Simulation summary

Compound; Case; Functional; Remark; Mean length of the stretching bonds [Å]; Cartesian force constant between the bond's two atoms (along the bond) [eV/Å²]; Hydrogen-bond length from H to O [Å]
SiO₂ (amorphous, surface OH: 4.1 nm⁻²); band of the O-H stretch of weakly hydrogen-bonded OH bonded to Si (one mode per cell) at the reacting site after the step O-H* + (O)2Hf(C5H5)(NMe2)* → (O)3Hf(C5H5)* + HNMe2 (earlier: HfCp(NMe2)3 binds at O-H and loses NMe2 as HNMe2, then the grafted group loses NMe2 as HNMe2 to another O-H), cell covering 1.5 square nanometres; r2SCAN+rVV10; "one small patch, and a learned potential made the glass; the product may have lower forms"; 0.962; 49.5; 2.36